DFT results

PBE0@PBE predicts that InAl3P2As2 (Pmm2) has a calculated energy band gap of 2.4 eV.